Calculated properties

Q: What does PET-MAD-S 1.6 (machine-learned potential) give for Ga$_{2}$AlPAs$_{2}$ (I$\bar{4}$m2)?
A: The atomic volume is 22.0 A^3/atom.

Task: estimate the PET-OMat-S (machine-learned potential) result for a 2D form of CdGeI$_{4}$.
Answer: formation energy per atom -0.60 eV atom⁻¹